RPBE predicts that F diffusion along the Σ3 (111)[1-10] symmetric tilt grain boundary in bcc W (remark: the same calculation in r2SCAN missed its lab check) has a ΔE_seg (reference: most stable solute site in bulk W, negative = segregation favored) of -2.59 eV.